Relaxed structures from a DFT study of these cases:
- an O vacancy with added 2 H near the interface of Al2O3 on Ge(001)
- an O vacancy near the interface of Al2O3 on Ge(001)

They can include metastable forms and reference structures, such as a clean host or a free molecule. Learned potentials proposed many of the starting structures, and made any amorphous part.

A periodic cell (Al52Ge96H6O89, charge -1, net moment 1 μB), relaxed in r2SCAN:
243
Lattice="11.3521 0 0 0 11.3521 0 0.9681 0.4424 29.8057" pbc="T T T"
O 8.524 8.759 0.075
Ge 5.025 10.593 0.42
Ge 2.052 1.968 0.517
Ge 4.394 4.24 0.485
Ge 7.485 1.435 0.687
Ge 10.583 4.898 0.728
Ge 1.067 6.554 0.807
Ge 7.46 7.465 0.845
Ge 9.877 9.722 0.882
Ge 3.354 0.337 1.886
Ge 5.978 2.949 1.911
Ge 0.286 3.049 1.905
Ge 3.072 5.758 1.948
Ge 5.827 8.823 1.979
Ge 8.847 5.873 2.107
Ge 0.24 8.486 2.071
Ge 8.769 0.079 2.191
Ge 1.753 10.14 3.212
Ge 4.46 7.274 3.326
Ge 10.278 1.574 3.378
Ge 7.335 4.427 3.366
Ge 4.637 1.616 3.495
Ge 1.752 4.324 3.452
Ge 7.331 10.021 3.544
Ge 10.189 7.251 3.625
Ge 0.358 0.156 4.758
Ge 8.798 2.992 4.777
Ge 5.927 5.874 4.77
Ge 3.079 8.704 4.758
Ge 5.981 0.154 4.909
Ge 3.16 2.971 4.892
Ge 0.316 5.767 4.869
Ge 8.771 8.672 4.971
Ge 10.215 4.377 6.247
Ge 4.552 4.454 6.25
Ge 1.696 7.268 6.239
Ge 4.512 10.077 6.234
Ge 10.251 10.14 6.244
Ge 1.729 1.538 6.258
Ge 7.414 1.59 6.275
Ge 7.338 7.222 6.287
Ge 3.131 0.134 7.673
Ge 8.839 0.182 7.692
Ge 0.289 2.966 7.651
Ge 5.968 3.019 7.662
Ge 8.794 5.801 7.653
Ge 3.13 5.861 7.668
Ge 0.271 8.681 7.658
Ge 5.931 8.675 7.663
Ge 4.544 1.572 9.082
Ge 10.244 1.598 9.114
Ge 1.713 4.395 9.072
Ge 7.391 4.415 9.087
Ge 10.199 7.238 9.07
Ge 4.535 7.278 9.094
Ge 1.702 10.091 9.07
Ge 7.372 10.091 9.074
Ge 5.974 0.174 10.51
Ge 11.689 0.184 10.49
Ge 3.113 2.964 10.524
Ge 8.806 3.014 10.502
Ge 11.64 5.818 10.477
Ge 5.972 5.856 10.466
Ge 8.761 8.637 10.492
Ge 3.108 8.695 10.487
Ge 10.229 10.098 11.796
Ge 7.397 1.611 11.927
Ge 4.578 4.432 11.856
Ge 10.233 4.409 11.924
Ge 1.716 7.252 11.881
Ge 4.489 10.13 11.91
Ge 1.703 1.555 12.023
Ge 7.33 7.234 11.973
Ge 11.619 8.699 13.217
Ge 8.857 11.485 13.231
Ge 5.957 3.045 13.325
Ge 3.115 5.783 13.257
Ge 5.84 8.688 13.33
Ge 11.584 2.971 13.409
Ge 8.805 5.794 13.352
Ge 3.181 11.525 13.471
Ge 7.291 10.198 14.575
Ge 1.84 4.31 14.726
Ge 10.18 7.368 14.659
Ge 10.262 1.377 14.826
Ge 4.536 1.759 14.847
Ge 4.504 7.143 14.793
Ge 1.616 10.023 14.753
Ge 7.534 4.258 14.852
Ge 11.728 5.918 15.811
Ge 6.441 0.685 15.901
Ge 6.371 6.063 16.029
Ge 8.567 8.717 15.973
Ge 8.384 2.257 16.137
Ge 2.736 8.3 16.138
Ge 11.652 11.302 16.346
Ge 3.612 3.526 16.367
O 7.498 7.38 16.634
H 1.322 1.011 16.806
O 1.393 7.121 16.928
H 10.973 5.227 16.969
H 6.159 11.579 17.32
O 9.095 9.601 17.379
O 2.565 2.533 17.45
O 6.279 3.217 17.536
O 3.312 9.126 17.579
O 5.994 5.969 17.828
H 1.811 10.009 17.936
O 8.763 2.263 17.958
O 6.29 9.249 18.109
O 0.856 10.142 18.115
Al 6.609 7.539 18.517
Al 5.654 4.417 18.587
Al 1.01 6.608 18.642
Al 4.645 9.175 18.682
Al 7.045 2.282 18.843
Al 1.735 3.206 18.756
O 1.873 5.055 18.779
Al 8.547 9.415 19.02
O 11.36 3.072 19.075
O 5.796 1.171 19.226
O 10.692 6.134 19.302
O 8.144 7.677 19.378
Al 9.83 2.18 19.536
O 5.04 7.715 19.601
Al 11.872 9.423 19.694
O 4.471 4.655 19.824
O 1.39 7.886 19.775
O 10.155 9.083 19.858
O 6.816 3.836 19.982
O 4.393 10.376 19.955
Al 11.053 4.569 20.147
O 7.742 10.566 20.078
O 8.14 1.757 20.208
Al 6.032 11.17 20.188
Al 9.734 7.364 20.339
O 2.486 3.059 20.354
Al 2.794 4.909 20.38
O 10.292 0.666 20.571
O 9.639 3.713 20.69
O 1.378 10.586 20.834
O 1.023 5.075 21.194
O 3.102 6.444 21.234
Al 3.132 10.465 21.186
Al 5.634 4.379 21.265
Al 4.572 7.489 21.306
Al 8.534 11.652 21.349
Al 8.134 3.136 21.399
Al 11.621 0.414 21.69
O 5.684 6.1 21.688
Al 1.391 6.786 21.723
O 11.055 7.401 21.697
O 8.728 6.886 21.813
Al 2.732 2.382 21.956
O 3.514 8.954 22.049
O 6.237 11.448 21.978
O 3.445 0.647 22.084
O 4.54 3.277 22.139
O 6.234 8.477 22.146
Al 7.06 6.939 22.333
O 0.965 1.874 22.352
O 7.177 4.181 22.438
O 8.625 1.722 22.495
O 8.498 10.335 22.693
Al 4.926 0.582 23.092
Al 10.004 7.085 23.06
Al 6.756 9.85 23.125
O 11.248 10.884 23.188
O 1.563 6.83 23.453
O 2.557 3.236 23.564
Al 3.837 9.041 23.803
Al 4.277 3.441 23.897
O 5.106 10.353 23.896
O 7.38 6.422 23.999
Al 9.74 10.242 24.008
Al 0.864 2.679 24.076
Al 8.821 1.846 24.202
Al 7.101 4.559 24.174
O 10.348 5.771 24.223
O 9.956 8.438 24.189
O 4.839 1.807 24.348
O 10.275 2.87 24.405
O 4.417 7.565 24.411
O 7.363 2.743 24.65
O 5.291 4.759 24.583
Al 12.122 5.949 24.634
Al 1.032 10.906 24.59
O 2.577 10.019 24.657
O 7.145 9.109 24.854
O 9.009 11.603 24.982
O 1.299 1.227 25.082
O 0.841 4.263 25.16
Al 9.938 4.387 25.382
Al 7.657 7.462 25.402
Al 4.911 6.335 25.477
O 11.188 10.05 25.59
O 8.159 4.701 25.718
Al 10.719 8.233 25.945
Al 5.184 1.46 26.093
O 12.035 6.971 26.094
O 6.582 11.721 26.204
Al 6.432 9.965 26.294
Al 7.311 3.231 26.4
O 9.057 7.62 26.44
Al 3.245 10.148 26.382
O 3.722 0.578 26.483
O 6.347 6.887 26.495
O 2.765 3.107 26.635
O 3.771 5.88 26.744
Al 8.401 11.691 26.741
Al 2.126 1.447 26.787
O 5.649 2.973 26.86
Al 0.902 3.851 26.943
O 8.484 2.139 27.031
O 10.444 4.037 27.04
O 2.756 8.503 26.958
O 4.882 9.589 26.959
O 1.688 10.964 27.229
Al 2.136 6.83 27.259
O 7.94 9.957 27.329
Al 11.268 10.553 27.45
O 11.949 2.184 27.508
Al 3.453 4.347 27.623
O 10.006 11.741 27.561
O 10.736 8.88 27.668
Al 10.151 2.271 27.793
O 1.763 5.089 27.859
Al 9 8.661 27.972
Al 6.401 6.824 28.302
Al 3.876 8.601 28.437
O 6.251 5.184 28.88
O 8.002 7.461 28.916
H 5.549 10.547 28.874
O 2.618 1.361 28.974
O 2.536 7.326 28.964
Al 2.134 11.041 29.002
O 5.243 7.784 29.08
H 10.966 5.083 29.159
O 11.77 10.798 29.309
O 3.947 3.781 29.36
O 3.299 9.919 29.444
O 9.665 2.588 29.472
O 7.331 0.757 29.656

A periodic cell (Al52Ge96H6O89), relaxed in r2SCAN:
243
Lattice="11.3521 0 0 0 11.3521 0 0.9681 0.4424 29.8057" pbc="T T T"
O 8.516 8.748 0.084
Ge 5.026 10.567 0.434
Ge 2.057 1.955 0.521
Ge 4.396 4.228 0.483
Ge 7.481 1.416 0.701
Ge 10.589 4.871 0.741
Ge 1.068 6.535 0.819
Ge 7.459 7.444 0.845
Ge 9.874 9.708 0.885
Ge 3.355 0.315 1.891
Ge 5.976 2.932 1.916
Ge 0.296 3.027 1.921
Ge 3.078 5.739 1.955
Ge 5.833 8.797 1.993
Ge 8.849 5.851 2.11
Ge 0.239 8.468 2.074
Ge 8.771 0.059 2.202
Ge 1.758 10.113 3.217
Ge 4.469 7.247 3.339
Ge 10.288 1.544 3.391
Ge 7.342 4.402 3.372
Ge 4.64 1.592 3.498
Ge 1.764 4.302 3.462
Ge 10.193 7.228 3.627
Ge 7.339 9.996 3.553
Ge 0.37 0.122 4.774
Ge 8.808 2.966 4.783
Ge 5.938 5.844 4.783
Ge 3.086 8.676 4.765
Ge 5.987 0.13 4.913
Ge 3.169 2.943 4.9
Ge 0.323 5.742 4.871
Ge 8.778 8.642 4.978
Ge 1.707 7.235 6.245
Ge 4.524 10.048 6.238
Ge 1.745 1.507 6.269
Ge 7.426 1.559 6.279
Ge 10.228 4.348 6.25
Ge 4.565 4.419 6.261
Ge 7.353 7.19 6.298
Ge 10.264 10.096 6.257
Ge 8.854 0.148 7.694
Ge 0.301 2.934 7.654
Ge 5.985 2.984 7.674
Ge 3.142 5.827 7.673
Ge 8.81 5.765 7.662
Ge 0.285 8.634 7.675
Ge 5.942 8.644 7.665
Ge 3.15 11.454 7.684
Ge 4.57 1.534 9.099
Ge 10.258 1.564 9.116
Ge 1.731 4.353 9.075
Ge 7.409 4.38 9.098
Ge 4.551 7.243 9.095
Ge 10.219 7.179 9.096
Ge 1.716 10.056 9.071
Ge 7.391 10.055 9.074
Ge 3.136 2.933 10.53
Ge 8.822 2.971 10.514
Ge 11.663 5.747 10.508
Ge 5.989 5.822 10.469
Ge 8.775 8.597 10.494
Ge 3.121 8.657 10.482
Ge 0.351 11.501 10.486
Ge 6.014 11.491 10.524
Ge 10.242 10.065 11.79
Ge 4.603 4.398 11.862
Ge 1.74 7.207 11.876
Ge 4.525 10.079 11.893
Ge 1.73 1.505 12.014
Ge 7.431 1.578 11.961
Ge 10.252 4.324 11.969
Ge 7.354 7.19 11.975
Ge 11.619 8.644 13.188
Ge 5.975 3.016 13.344
Ge 3.142 5.753 13.26
Ge 5.864 8.646 13.33
Ge 8.884 11.424 13.265
Ge 8.831 5.757 13.361
Ge 3.245 11.503 13.435
Ge 11.632 2.881 13.464
Ge 7.289 10.163 14.59
Ge 1.864 4.284 14.728
Ge 10.194 7.345 14.663
Ge 1.717 9.926 14.652
Ge 4.545 7.105 14.798
Ge 10.224 1.332 14.925
Ge 4.545 1.737 14.867
Ge 7.548 4.243 14.862
Ge 11.747 5.89 15.792
Ge 6.434 0.645 15.922
Ge 6.416 6.056 16.048
Ge 8.589 8.708 15.982
Ge 2.785 8.268 16.125
Ge 8.335 2.256 16.194
Ge 0.617 11.412 16.203
Ge 3.617 3.52 16.382
O 7.549 7.361 16.649
H 1.602 1.144 16.673
O 1.431 7.098 16.862
H 11.007 5.23 16.979
H 6.156 11.558 17.346
O 9.117 9.632 17.369
O 2.526 2.551 17.456
O 6.298 3.245 17.534
O 3.277 9.209 17.532
O 5.996 5.989 17.834
H 1.727 10.104 17.789
O 0.78 10.377 17.91
O 8.751 2.269 17.99
O 6.259 9.243 18.055
Al 6.597 7.561 18.533
Al 5.643 4.438 18.589
Al 1.004 6.664 18.601
Al 4.617 9.202 18.65
Al 1.709 3.238 18.767
O 1.837 5.09 18.793
Al 7.028 2.315 18.87
Al 8.536 9.451 19.01
O 11.338 3.096 19.082
O 5.77 1.206 19.216
O 10.71 6.177 19.323
O 8.143 7.72 19.379
O 1.371 8.092 19.483
Al 11.83 9.567 19.548
Al 9.808 2.209 19.564
O 5.013 7.748 19.587
O 4.454 4.701 19.817
O 10.151 9.145 19.846
O 4.379 10.401 19.93
O 6.79 3.869 19.98
O 7.714 10.6 20.057
O 8.11 1.792 20.235
Al 11.045 4.598 20.156
Al 6.006 11.208 20.185
O 2.483 3.084 20.344
Al 9.764 7.418 20.342
Al 2.781 4.937 20.369
O 10.265 0.687 20.563
O 9.623 3.746 20.698
O 1.361 10.672 20.724
O 1.014 5.038 21.241
O 3.032 6.514 21.186
Al 3.104 10.496 21.151
Al 5.617 4.415 21.268
Al 4.546 7.534 21.295
Al 8.493 0.323 21.361
Al 8.129 3.16 21.43
Al 11.603 0.439 21.676
O 5.658 6.142 21.681
O 11.114 7.4 21.718
O 8.744 6.941 21.806
Al 1.388 6.678 21.879
Al 2.708 2.409 21.955
O 3.492 8.996 22.037
O 6.235 11.488 21.968
O 3.429 0.67 22.064
O 4.512 3.322 22.136
O 6.227 8.508 22.131
O 0.943 1.896 22.346
Al 7.056 6.97 22.319
O 7.159 4.218 22.437
O 8.621 1.743 22.508
O 8.487 10.352 22.69
Al 4.91 0.607 23.079
Al 10.005 7.099 23.068
Al 6.747 9.867 23.132
O 11.253 10.886 23.168
O 2.534 3.253 23.567
O 1.637 6.754 23.563
Al 3.832 9.072 23.794
Al 4.255 3.466 23.899
O 5.098 10.381 23.88
O 7.385 6.444 23.984
Al 9.738 10.258 24.005
Al 0.845 2.688 24.086
Al 8.803 1.862 24.218
Al 7.084 4.585 24.18
O 10.344 5.781 24.234
O 9.961 8.454 24.185
O 4.821 1.829 24.337
O 10.256 2.883 24.415
O 4.42 7.596 24.394
O 7.343 2.767 24.649
O 5.274 4.786 24.577
Al 1.024 10.915 24.585
Al 12.097 5.934 24.714
O 2.566 10.024 24.658
O 7.128 9.126 24.852
O 8.995 11.613 24.981
O 1.283 1.233 25.081
O 12.168 4.249 25.196
Al 9.918 4.39 25.404
Al 7.636 7.477 25.399
Al 4.884 6.36 25.472
O 11.173 10.067 25.585
O 8.14 4.72 25.726
Al 10.7 8.252 25.955
Al 5.161 1.471 26.085
O 12.001 6.977 26.143
O 6.563 11.734 26.199
Al 6.414 9.978 26.298
Al 7.286 3.246 26.404
O 9.036 7.64 26.435
Al 3.228 10.148 26.387
O 3.706 0.579 26.473
O 6.327 6.898 26.489
O 2.749 3.104 26.644
O 3.751 5.884 26.739
Al 8.381 11.7 26.743
Al 2.111 1.446 26.789
O 5.619 2.989 26.853
O 8.462 2.151 27.028
Al 0.888 3.843 26.975
O 2.743 8.502 26.968
O 4.866 9.595 26.961
O 10.425 4.039 27.063
O 1.674 10.965 27.232
Al 2.124 6.83 27.281
O 7.918 9.969 27.333
O 11.931 2.175 27.519
Al 11.251 10.571 27.453
Al 3.456 4.342 27.62
O 9.982 11.75 27.564
O 10.711 8.903 27.669
Al 10.129 2.273 27.802
O 1.761 5.085 27.876
Al 8.978 8.673 27.974
Al 6.389 6.824 28.298
Al 3.865 8.604 28.445
O 6.24 5.18 28.873
O 7.991 7.459 28.914
H 5.553 10.514 28.889
O 2.61 1.358 28.977
O 2.53 7.326 28.979
Al 2.12 11.039 29.005
O 5.233 7.783 29.082
H 10.969 5.046 29.176
O 11.756 10.802 29.314
O 3.948 3.769 29.366
O 9.65 2.579 29.484
O 3.287 9.92 29.453
O 7.329 0.735 29.673

A periodic cell (Al52Ge96H6O89, charge +2), relaxed in r2SCAN:
243
Lattice="11.3521 0 0 0 11.3521 0 0.9681 0.4424 29.8057" pbc="T T T"
O 8.521 8.737 0.078
Ge 5.028 10.553 0.411
Ge 2.06 1.954 0.502
Ge 4.398 4.223 0.471
Ge 7.477 1.403 0.693
Ge 10.588 4.855 0.719
Ge 1.067 6.519 0.811
Ge 7.46 7.429 0.828
Ge 9.876 9.697 0.876
Ge 3.351 0.294 1.863
Ge 5.967 2.911 1.905
Ge 0.289 3.008 1.9
Ge 3.074 5.715 1.949
Ge 5.827 8.776 1.97
Ge 8.845 5.827 2.088
Ge 0.235 8.447 2.066
Ge 8.763 0.037 2.193
Ge 1.761 10.088 3.196
Ge 4.47 7.222 3.32
Ge 10.287 1.52 3.371
Ge 1.757 4.268 3.448
Ge 7.341 4.376 3.353
Ge 4.63 1.56 3.481
Ge 7.332 9.964 3.537
Ge 10.186 7.197 3.61
Ge 3.082 8.644 4.743
Ge 0.366 0.091 4.75
Ge 8.802 2.934 4.76
Ge 5.934 5.813 4.762
Ge 5.976 0.093 4.893
Ge 3.155 2.898 4.886
Ge 0.313 5.705 4.851
Ge 8.768 8.605 4.961
Ge 10.219 4.308 6.233
Ge 4.561 4.375 6.227
Ge 1.704 7.193 6.215
Ge 4.52 10.003 6.221
Ge 10.262 10.059 6.226
Ge 1.734 1.458 6.267
Ge 7.42 1.52 6.251
Ge 7.348 7.15 6.286
Ge 0.282 2.888 7.641
Ge 5.974 2.94 7.641
Ge 8.802 5.718 7.65
Ge 3.133 5.771 7.635
Ge 0.276 8.589 7.638
Ge 5.932 8.596 7.652
Ge 3.141 11.389 7.676
Ge 8.844 11.452 7.659
Ge 1.72 4.311 9.047
Ge 7.393 10.008 9.047
Ge 4.566 1.485 9.064
Ge 10.236 1.504 9.095
Ge 7.393 4.324 9.077
Ge 10.218 7.145 9.066
Ge 4.544 7.165 9.063
Ge 1.71 9.97 9.062
Ge 11.681 11.423 10.45
Ge 3.12 2.874 10.486
Ge 8.785 2.902 10.496
Ge 11.659 5.717 10.478
Ge 5.98 5.763 10.461
Ge 3.101 8.527 10.468
Ge 8.769 8.544 10.47
Ge 6.013 11.446 10.488
Ge 4.574 4.322 11.837
Ge 4.545 9.965 11.794
Ge 10.233 10 11.777
Ge 1.714 1.436 11.948
Ge 10.216 4.306 11.893
Ge 1.73 7.103 11.935
Ge 7.399 1.521 11.972
Ge 7.358 7.134 11.954
Ge 11.61 8.593 13.201
Ge 11.564 2.83 13.34
Ge 3.186 5.637 13.335
Ge 8.809 5.689 13.349
Ge 5.875 8.591 13.294
Ge 3.21 11.331 13.293
Ge 8.883 11.37 13.251
Ge 5.937 2.994 13.358
Ge 10.202 7.259 14.648
Ge 7.33 10.069 14.581
Ge 4.613 1.428 14.727
Ge 1.735 4.175 14.724
Ge 1.717 9.88 14.669
Ge 4.552 7.09 14.788
Ge 10.21 1.364 14.865
Ge 7.495 4.22 14.883
Ge 2.576 2.128 15.915
Ge 11.74 5.844 15.856
Ge 6.499 0.528 15.956
Ge 8.648 8.65 15.987
Ge 0.753 0.277 16.071
Ge 6.421 6.072 16.058
Ge 2.837 8.273 16.134
Ge 8.328 2.251 16.173
O 7.574 7.337 16.667
O 1.485 7.049 16.826
H 11.02 5.222 17.068
O 9.161 9.625 17.34
H 6.121 11.544 17.383
O 6.095 3.316 17.549
O 3.488 9.184 17.454
O 2.813 2.364 17.818
O 5.94 6.053 17.827
O 8.68 2.349 17.97
O 0.718 11.032 17.987
O 6.408 9.282 18.134
H 3.709 2.157 18.178
H 1.491 11.498 18.342
Al 1.034 6.741 18.587
Al 6.637 7.564 18.573
Al 5.656 4.544 18.659
Al 4.717 9.242 18.663
O 1.886 5.13 18.771
Al 6.96 2.406 18.859
Al 1.716 3.328 18.862
O 11.346 3.15 19.03
Al 8.448 9.501 18.961
O 5.672 1.302 19.202
O 1.336 8.291 19.246
O 10.757 6.253 19.321
O 8.188 7.74 19.378
Al 11.794 9.741 19.444
Al 9.779 2.252 19.548
O 5.07 7.791 19.606
O 10.137 9.254 19.799
O 4.444 4.759 19.855
O 4.397 10.457 19.91
O 6.794 3.959 19.968
O 7.694 10.69 20.028
O 8.064 1.858 20.221
Al 11.028 4.674 20.155
Al 5.995 11.315 20.196
Al 9.799 7.525 20.336
O 2.503 3.145 20.389
Al 2.79 5.017 20.406
O 10.255 0.762 20.548
O 9.626 3.785 20.661
O 1.374 10.783 20.655
O 3.005 6.631 21.139
Al 3.11 10.549 21.137
O 1.024 5.094 21.218
Al 5.63 4.463 21.313
Al 4.573 7.608 21.319
Al 8.467 0.369 21.366
Al 8.152 3.198 21.448
Al 11.593 0.505 21.672
O 5.659 6.193 21.698
O 11.151 7.474 21.71
O 8.774 7.001 21.79
Al 1.395 6.718 21.92
Al 2.717 2.45 22.001
O 3.502 9.06 22.029
O 6.256 11.592 21.955
O 3.445 0.718 22.054
O 6.244 8.554 22.119
O 4.517 3.369 22.161
O 0.949 1.951 22.347
Al 7.081 7.016 22.316
O 7.172 4.262 22.43
O 8.649 1.79 22.5
O 8.489 10.394 22.682
Al 4.929 0.661 23.082
Al 10.02 7.144 23.064
O 11.269 10.925 23.148
Al 6.766 9.892 23.154
O 2.536 3.3 23.591
O 1.68 6.745 23.585
Al 3.846 9.127 23.794
Al 4.258 3.507 23.936
O 5.12 10.427 23.853
O 7.413 6.48 23.971
Al 9.754 10.299 24.003
Al 0.842 2.725 24.11
Al 8.808 1.899 24.223
Al 7.096 4.628 24.184
O 10.361 5.815 24.215
O 9.972 8.494 24.174
O 4.819 1.865 24.349
O 10.259 2.919 24.414
O 4.436 7.636 24.358
O 7.346 2.808 24.635
O 5.286 4.834 24.573
Al 1.032 10.952 24.585
Al 12.102 5.959 24.731
O 2.576 10.06 24.655
O 7.133 9.153 24.851
O 8.995 11.646 24.972
O 1.288 1.266 25.084
O 12.158 4.278 25.212
Al 9.928 4.424 25.411
Al 7.644 7.502 25.4
Al 4.879 6.408 25.463
O 11.17 10.107 25.57
O 8.148 4.756 25.724
Al 10.704 8.288 25.951
Al 5.162 1.495 26.097
O 12.001 7.011 26.144
O 6.566 0.407 26.197
Al 6.422 10.002 26.307
Al 7.288 3.28 26.401
O 9.046 7.665 26.425
Al 3.229 10.173 26.394
O 3.708 0.602 26.478
O 6.326 6.928 26.479
O 2.751 3.131 26.64
O 3.746 5.914 26.722
Al 8.382 11.728 26.741
Al 2.117 1.472 26.807
O 5.62 3.022 26.844
O 4.869 9.613 26.95
O 8.465 2.18 27.014
Al 0.888 3.869 26.991
O 2.745 8.526 26.969
O 10.424 4.067 27.073
O 1.671 10.985 27.227
Al 2.124 6.856 27.282
O 7.925 9.991 27.33
Al 11.248 10.603 27.45
O 11.931 2.2 27.526
O 9.981 0.427 27.562
Al 3.464 4.369 27.612
O 10.713 8.937 27.659
Al 10.127 2.298 27.804
O 1.768 5.111 27.88
Al 8.983 8.69 27.971
Al 6.386 6.838 28.29
Al 3.865 8.62 28.45
O 6.231 5.192 28.861
O 7.994 7.464 28.896
H 5.562 10.502 28.864
O 2.612 1.367 28.952
O 2.532 7.345 28.981
Al 2.117 11.048 29.001
O 5.236 7.799 29.08
H 10.961 5.032 29.157
O 11.754 10.817 29.316
O 3.949 3.773 29.358
O 9.642 2.589 29.488
O 3.29 9.939 29.456
O 7.33 0.724 29.658
